Computed values

Crystal, Space group, Method, Remark, Hole mass (harmonic mean over directions) [m_e]
C₂H₆O₆, P2₁/c, r2SCAN+D3(BJ)-ATM, doubtful, 1.720
HfSn₃O₈, P2, mBJ, doubtful, 2.961